r2SCAN gives AlCs$_{2}$HF$_{4}$ (space group P4/mmm, no. 123) a density of 3.71 g/cm³, an energy above competing phases of 34 meV/atom and a cohesive energy of 4.20 eV/atom.
r2SCAN gives TiZrSi$_{2}$ (space group Pmc2$_{1}$, no. 26) a density of 4.97 g/cm³, an energy above competing phases of 43 meV/atom, a cohesive energy of 5.77 eV/atom and a states at Fermi level of 0.25 per eV per atom.
r²SCAN+U gives Co$_{2}$LiO$_{4}$ (space group Imma, no. 74) a density of 4.95 g/cm³.
r²SCAN+rVV10 predicts that Ba(OH)$_{2}$·H$_{2}$O (space group Cm, no. 8) has a density of 3.93 g/cm³, an energy above competing phases of 29 meV/atom and a cohesive energy of 4.14 eV/atom. In the lab, Ba(OH)2(H2O) (phase not stated) shows a density of 3.743 g/cm³ (powder, relative density).